First-principles data

crystal	system	theory	remark	initial-state In 1s core-level shift (CLS) from the mean In binding energy in the defect-free film [eV]	initial-state chemical shift of the In 1s XPS binding energy from the same atom's defect-free value [eV]
a-InGaZnO4 obtained at a quenching rate of 270 K ps⁻¹	In atom (bonded to 4 O; to 5 O without the defect; 3.81 Å from the defect) at an O vacancy holding two H (charge 0; as two H on metals; the missing O was bonded to 2 Ga and 1 Zn; nearest metals Zn at 1.8 Å, Ga at 2.0 Å, Ga at 2.2 Å, In at 3.6 Å and Zn at 3.7 Å)	r²SCAN	not checked against measurements; a learned potential made the glass; includes a lasting rearrangement of the glass; with the core hole its sign may differ	0.63	0.19